Simulation summary

When the etch step (*O)2(*S)SiF + H2O(g) → (*O)2SiF(OH) + *SH (H2O breaking the Si-S back bond; S in place of one of the site's O neighbours) on hydroxylated α-cristobalite SiO2(101) (4.9 OH/nm², single silanols) (simulation box with 1.63 nm² in-plane area) is calculated with rev-vdW-DF2//r²SCAN+rVV10 (remark: not checked against measurements), the pre-reaction adsorption energy (negative = favorable) is -0.58 eV, the ΔE_rxn from isolated reactants to product is 0.45 eV and the E(product) − E(separated reactants) at the best site found is 0.27 eV.
We ran LAK on r²SCAN geometries on an O atom (bonded to 3 In and 1 Zn; 3.40 Å from the defect) at interstitial H (charge -1; as a hydroxyl; nearest metals Ga at 2.4 Å, Zn at 2.5 Å, Zn at 2.9 Å, Zn at 2.9 Å and Ga at 3.1 Å) in InGaZnO4 (amorphous, quench rate = 3 K/ps) (remark: such values missed their lab check; a learned potential made the glass; metals trap two of the electrons, and in HSE06 such forms are almost never as stable as charge +1) and found that its electric quadrupole coupling constant C_Q of the O-17 nucleus is 2.51 MHz.
When an interstitial In atom in a-SiOₓ (x = 1.5) (averaged over cells with only the lowest-energy site of each counted) is calculated with r²SCAN+rVV10 on r²SCAN geometries (remark: not checked against measurements; the glass is a bond-switching model; charge or spin leaves the guest in some cells; a charge between them is left out, as it didn't stay on the guest; inside a band), the charge-state transition level (+3/+1) referenced to the VBM is -0.83 eV.
We ran transition-state theory on rev-vdW-DF2//r²SCAN+rVV10 on the reaction Cl* + H* → HCl(g) (recombinative desorption) at the two atoms of one dimer (Si-Cl and Ge-H) on Cl/Si(001)-(2×1), Cl-covered everywhere but the reaction site (slab model with a 2.36 nm² lateral cell) (remark: r2SCAN+rVV10 missed its lab check on barriers; the products lie above the transition state) and found that its log k (base 10, s⁻¹), 400 °C is -0.6, its log k (base 10, s⁻¹), 600 °C is 2.6, its log k (base 10, s⁻¹), 800 °C is 4.6 and its log k (base 10, s⁻¹), 1000 °C is 6.0.
When the reaction BH3(g) + H* → BH2* + H2(g) (exchange with a surface group; the two bonds swap partners) at a surface Ge atom on hydrogen-covered germanium (001) 2×1 surface (slab model with a 2.56 nm² lateral cell) is calculated with ωB97M-V//r²SCAN+rVV10 (remark: not checked against measurements), the energy change on going from the separated reactants to the separated products is 0.00 eV.
When the gas-phase dissociation Ir(acac)(C4H6)⁻ → Ir(C4H6) + acac⁻ (acac: acetylacetonato, ligand: butadiene) is calculated with ωB97M-V//ωB97X-D3(BJ) (remark: not checked against measurements), the 0 K dissociation energy is 2.60 eV.
We ran rev-vdW-DF2//r²SCAN+rVV10 on the reaction O-H* + MoO2Cl2 → O-MoO2Cl* + HCl at a full inhibitor layer of hexanethiol (bound by HexSH + OH* → C6H13S* + H2O; 4.5 per nm²), less one molecule per cell, on a-Al2O3 (7.2 OH/nm²) (1.11 nm² of surface per supercell) (remark: not checked against measurements; one patch of a glass that a learned potential made; the separated products may be too high; the slab has a lower form) and found that its ΔEr for non-interacting reactants going to non-interacting products is 0.43 eV.
When the gas-phase reaction MoCl5 + H2O → MoCl4(OH) + HCl is calculated with r²SCAN-D4//PBE0-D3(BJ) (remark: not checked against measurements; the barrier from the reactants' complex may be much higher), the ΔH‡ (298 K), one step, relative to separated reactants is 5.6 kJ mol⁻¹.
When an O atom (neighbours Zn at 2.02 Å (which has 4 O), Zn at 2.05 Å (4 O), Zn at 2.11 Å (4 O), In at 2.13 Å (5 O); 2.62 Å from the defect) at an O vacancy (charge 0; the missing O was bonded to 2 In, 1 Ga and 1 Zn; nearest metals In at 1.7 Å, Zn at 1.9 Å, In at 2.5 Å, Ga at 2.6 Å and Zn at 3.5 Å) in amorphous In-Ga-Zn oxide (In:Ga:Zn = 4:2:3) (1 eV broadening, energy scale calibrated to ZnO's measured peak) is calculated with LAK with a full core hole on r²SCAN geometries (remark: not checked against measurements; a learned potential made the glass; it may ionize in a larger cell), the σ_peak (O K-edge absorption, 1st of 3 peaks) is 1.08 Mb, the O K-edge XAS peak cross-section (peak 2 of 3) is 0.67 Mb and the σ_abs at the 3rd of 3 O K-edge peaks is 0.44 Mb.
When a parallel bilayer of PtS2 on HfS2 sliding from AbC AbC to AbC BcA stacking (sites lettered from the bottom, anions in capitals, strained to a common lattice) is calculated with LDA (remark: not checked against measurements; the LDA lacks long-range dispersion), the interlayer binding energy (in AbC AbC stacking) is 14.32 meV/Å².
We ran r²SCAN+rVV10 on polar orthorhombic Hf0.5Zr0.5O2 (space group 29) with a cation-site Sn fraction of 18.8% (unstressed, disorder represented by a single Hf13Zr13Sn6O64 quasirandom cell) and found that its Sn effective coordination number is 6.2, its average length of bonds to Sn is 2.101 Å, its Hf effective coordination number is 6.7, its average length of bonds to Hf is 2.129 Å, its Zr effective coordination number is 6.7 and its average length of bonds to Zr is 2.143 Å.
When the H interstitial (H_i) in AlN (aluminum nitride) (q = +1, defect density 1×10²⁰ cm⁻³, without phonon-carrier scattering) is calculated with r²SCAN + T-matrix and Boltzmann transport (remark: this method missed its lab check on dopants that give free carriers; the defect's scattering is probably a little low; rough, as an atom is too loosely held to be harmonic), the mean phonon-defect scattering rate τ⁻¹ at a frequency of 2 THz is 7.0 ns⁻¹, the mean phonon-defect scattering rate τ⁻¹ at a frequency of 3 THz is 170 ns⁻¹, the mean phonon-defect scattering rate τ⁻¹ at a frequency of 4 THz is 310 ns⁻¹, the mean phonon-defect scattering rate τ⁻¹ at a frequency of 6 THz is 67 ns⁻¹, the mean phonon-defect scattering rate τ⁻¹ at a frequency of 8 THz is 100 ns⁻¹ and the mean phonon-defect scattering rate τ⁻¹ at a frequency of 12 THz is 150 ns⁻¹.
When an O atom (bonded to 3 In at 2.04 to 2.15 Å) in amorphous In-Ga-Zn oxide (In:Ga:Zn = 4:1:1) (defect-free, quenched sample 1) is calculated with LAK on r²SCAN geometries (remark: such values missed their lab check; a learned potential made the glass), the electric quadrupole coupling constant C_Q of the O-17 nucleus is 4.99 MHz.
We ran vdW-DF2 on SiH2(NMe2)2 adsorbed on Ir(111), with a quarter layer of O in fcc hollows (2×2) (coverage 0.98 per nm², intact) (remark: not checked against measurements; at best metastable, as a reacted form is lower in r2SCAN+rVV10) and found that its ΔE_ads (negative means binding) is -1.19 eV.
When the recoil ejection of SiH from the surface of Si(111):H (1 H on each outermost Si) (kick 25° from the outward normal at a random open azimuth to the group SiH as a whole, which has 3 Si-Si bonds to the surface and whose Si lies 1.50 Å below the highest atom, 1.15 nm² cell at 0 K, one trajectory after a recoil of 10.03 eV) is calculated with r²SCAN molecular dynamics, the normal kinetic energy of SiH at 7.88 fs is 7.17 eV, the normal kinetic energy of SiH at 15.02 fs is 5.24 eV, the normal kinetic energy of SiH at 24.85 fs is 3.10 eV, the normal kinetic energy of SiH at 37.5 fs is 1.96 eV, the normal kinetic energy of SiH at 52.21 fs is 1.30 eV and the normal kinetic energy of SiH at 71.81 fs is 0.87 eV.
We ran PBE0-D3(BJ)//ωB97X-D3(BJ) on the gas-phase dissociative ionization e⁻ + P(vinyl)3 → P(vinyl)2 + C2H3⁺ + 2 e⁻ (remark: not checked against measurements) and found that its minimum energy thermochemically required for the reaction at 0 K is 11.71 eV.
When gaseous Ti(NH3) (name: amminetitanium) is calculated with ωB97X-D3(BJ), the stockholder (Hirshfeld) charge on Ti is -0.21 e, the Hirshfeld charge on the NH3 ligand is 0.21 e, the Hirshfeld atomic spin population of titanium is 1.98 and the Hirshfeld spin population on the NH3 ligand is 0.02.
When the elementary step BH2F* + * → BHF* + H* on Mo(111) is calculated with RPBE//rev-vdW-DF2, the forward barrier Ea,fwd, referenced to the adsorbed reactant is 0.21 eV and the ETS relative to the gas-phase reactant is -1.10 eV.
When the gas-phase dissociation Si(iBu)F2 → Si(iBu)F + F is calculated with PBE0-D3(BJ)//ωB97X-D3(BJ) (remark: not checked against measurements), the bond strength (BDE, 0 K) is 5.21 eV.
We ran HSE06 ΔSCF on r²SCAN+rVV10 geometries on a Cl atom (in ClMoO2; bonded to Mo, and to Hf of the surface) of reacted MoO2Cl2 (split into ClMoO2 (on Hf and O) and Cl (on Hf)) on bare m-HfO2(001) surface (areal coverage of 0.95 per square nanometer) (remark: not checked against measurements; the surface is metastable, as it has a lower form; other products may be lower) and found that its EB(Cl 2p3/2) − EB(Cl 2p3/2, Cl bonded to Mo in MoO2Cl2 gas) is -2.68 eV.
When the gas-phase ligand exchange Pt(CH3)2(cod) + BH3 → PtH(CH3)(cod) + BH2CH3 (cod: 1,5-cyclooctadiene) is calculated with transition-state theory with Eckart tunneling on ωB97M-V//ωB97X-D3(BJ) (remark: not checked against measurements; overstated, as the saddle lies below the reactants), the decadic logarithm of the fraction of reactive collisions in the infinite-pressure limit at 100 °C is -3.3, the decadic logarithm of the fraction of reactive collisions in the infinite-pressure limit at 200 °C is -3.6, the decadic logarithm of the fraction of reactive collisions in the infinite-pressure limit at 300 °C is -3.8 and the decadic logarithm of the fraction of reactive collisions in the infinite-pressure limit at 400 °C is -3.9.
We ran LAK on r²SCAN geometries on an O atom (bonded to 2 Ga and 2 Zn at 1.85 to 2.16 Å) in In-Ga-Zn oxide (amorphous, 1:3:6 metal atomic ratio) (no defects, quench #3) (remark: such values missed their lab check; a learned potential made the glass) and found that its electric quadrupole coupling constant C_Q of the O-17 nucleus is 3.63 MHz.
We ran r2SCAN on Hf replacing Ga, plus added H, near the interface of an amorphous Al2O3 layer on amorphous InGaZnO4 (a-InGaZnO4 side of interface 1, d = 3.8 Å) (remark: one site in one model; shallow levels aren't counted; includes a wider rearrangement of the stack) and found that its most stable charge state over the full EF range of the a-InGaZnO4 bandgap is 2 e.
We ran ωB97X-D3(BJ) on gaseous SnH(NMe2)2⁺ (singlet, cation of: bis(dimethylamido)hydridotin) and found that its central atom–ligand distance d(Sn–H) is 1.676 Å, its central atom–ligand distance d(Sn–N) is 1.930 Å, its H-Sn-N bond angle is 119 deg and its θ_N-Sn-N is 123 deg.
We ran r²SCAN + a Boltzmann size-effect model on CaNi2Si2 (I4/mmm) (monocrystalline with (110) top facet, current flow in the plane of that facet and normal to [1-11], zero surface specularity) (remark: not checked against measurements; its bulk resistivity comes from a calculation that missed its lab check) and found that its ρ(295 K) of a square wire, w = h = 5 nm is 32.8 μΩ-cm, its ρ(295 K) of a square wire, w = h = 10 nm is 22.6 μΩ-cm and its ρ(295 K) of a square wire, w = h = 20 nm is 17.6 μΩ-cm.
When a rutile-type TiO2–ZrO2 superlattice with (101) interfaces (monoclinic Pc, 1:1 cation planes per period, zero-stress geometry, ideal rutile frame) is calculated with PBEsol (remark: the same calculation in r2SCAN+rVV10 missed its lab check; the cell is polar, so this may be a frozen ferroelectric's response; undoped rutile TiO2 comes out much too soft), the wavenumber of the soft transverse optical phonon polarised along a is 92 1/cm, the soft phonon frequency for polarization along b is 194 1/cm, the polar soft-mode frequency ωSM along c is 201 1/cm, the a-axis soft-mode contribution normalized to the a-axis ionic dielectric constant is 0.19, the ratio of the soft-mode dielectric strength to the ionic permittivity along b is 0.42 and the relative weight of the soft mode in the phonon part of the permittivity (E ∥ c) is 0.12.
When an In atom (bonded to 5 O; 2.94 Å from the defect) at an O vacancy (charge +2; the missing O was bonded to 3 In; nearest metals In at 2.5 Å, In at 2.7 Å, In at 2.8 Å, In at 2.9 Å and In at 3.6 Å) in amorphous-phase In2O3 is calculated with LAK on r²SCAN geometries (remark: such values missed their lab check, which had only other elements; a learned potential made the glass), the QCC C_Q for In-115 is 188 MHz.
We ran BEEF-vdW on rescaled rev-vdW-DF2 geometries on substitutional W at the Mo site 0.1 Å below the Mo/Si-terminated (110) surface of tetragonal MoSi2 (remark: the same calculation in rev-vdW-DF2 missed its lab check on pure metals) and found that its formation energy of substitutional W on the Mo site (referenced to the elemental solids) is 0.66 eV and its energy change on moving the impurity to this site from an equivalent site 4.6 Å below the surface is 0.21 eV.
When tetragonal (P42/nmc) HfO2 with Ti on 3.12% of the cation sites (stress-free, one quasi-random Hf31TiO64 cell) is calculated with r2SCAN (remark: the same calculation in r2SCAN+rVV10 missed its lab check; functionals disagree widely), the average clamped static dielectric constant is 110.6, the lowest principal static κ at fixed strain is 17.1, the middle principal static relative permittivity at fixed strain is 152.8 and the largest principal static εr at constant strain is 161.8.
When the fcc Ir(111)/TiN(111)/fcc Ir(111) junction with 3 atomic layers of N-terminated rock-salt TiN (stacking sequence from the bottom, 16:13:16 surface-cell match, coherency strain at most 0.5%, relative azimuthal rotation of close-packed rows between neighbours 14° then 14°, untwinned leads of identical orientation) is calculated with r2SCAN (remark: an idealized interface), the d between underlying iridium and TiN is 1.75 Å, the shortest interfacial Ir-N distance, bottom Ir to TiN is 1.98 Å and the shortest interfacial Ir-Ti distance, bottom Ir to TiN is 2.77 Å.
We ran r²SCAN+rVV10 on the reaction ethanedithiol → C2H5S2* + H* (by S-H scission, with the H going to the surface's N; ethanedithiol = 1,2-ethanedithiol) on clean (100)-oriented TiN surface (1.16 nm² of surface per supercell) and found that its dTS(H–N) of the bond formed in the reaction is 1.51 Å, its S–H separation at the saddle point for the bond that breaks is 1.53 Å and its lower limit of the transition-state imaginary frequency is 700 1/cm.
When a single Cu atom adsorbed on the Ru(0001) surface at 1/4 ML S coverage is calculated with r²SCAN+rVV10 (remark: the added element's arrangement is assumed), the shortest adatom–S bond length at the saddle point of the hop with the lowest activation energy is 2.21 Å, the perpendicular height at the transition state for the most favourable hop, referenced to the clean surface's highest atom is 0.34 Å, the Bader charge at the saddle point of the lowest-barrier hop is 0.31 e and the unsigned Hirshfeld spin moment of the adatom in the transition state for the easiest hop is 0.00 μ_B.